{"formula": "W2AlInO8", "sg": "P-3m1", "xc": "LDA", "remark": "doubtful: it includes the strain energy of another functional's geometry", "energy of mixing from WInO4 and WAlO4 in the P-3m1 structure [meV/atom]": 211.5}